r2SCAN+rVV10 predicts that AgPbSbSe3 (Cm, No. 8) has a total magnetic moment per atom of 0.0 Bohr magnetons per atom.
PBE predicts that GdRu3Si2 (P6/mmm, No. 191) has a total magnetic moment per atom of 1.1 Bohr magnetons per atom.
r2SCANh predicts that AsO2 (Pnma, No. 62) has a total magnetic moment per atom of 0.0 Bohr magnetons per atom.
r²SCAN predicts that RbNbWO6 (P3) has a total magnetic moment per atom of 0.0 Bohr magnetons per atom.
HSE06 predicts that MgTe (F-43m) has a total magnetic moment per atom of 0.0 Bohr magnetons per atom.
r2SCANh gives BaAlGeH (P3m1, No. 156) a total magnetic moment per atom of 0.0 Bohr magnetons per atom.
PBE gives Sc3Zr (P63/mmc) a total magnetic moment per atom of 0.0 Bohr magnetons per atom.
PBE gives Mg2Si (Cmmm) a total magnetic moment per atom of 0.0 Bohr magnetons per atom.
r2SCAN+rVV10 gives Sc2CH2 (P-3m1, No. 164) a total magnetic moment per atom of 0.0 Bohr magnetons per atom.
r2SCAN+rVV10 gives KTiS2 (R-3m, No. 166) (remark: the magnetic order is undecided) a total magnetic moment per atom of 0.0 Bohr magnetons per atom.
HSE06 predicts that Ba3Si2O7 (R3m, No. 160) has a total magnetic moment per atom of 0.0 Bohr magnetons per atom.
r²SCAN gives Ga6P7H3 (P1, No. 1) a total magnetic moment per atom of 0.0 Bohr magnetons per atom.